Mg2AlCr3S8 (space group R-3m) by r2SCAN -> E_form -1.3 eV atom⁻¹
AlHf3N2 (space group P63/mmc) by r2SCAN -> E_form -1.4 eV atom⁻¹
NaCl (space group P63/mmc) by r2SCAN -> E_form -2.0 eV atom⁻¹; vs measured: NaCl (phase not stated): formation enthalpy = -411 kJ/mol (from Born-Haber cycle sum)
NiTiTeO6 (space group P-31c) by r2SCAN+U -> E_form -1.9 eV atom⁻¹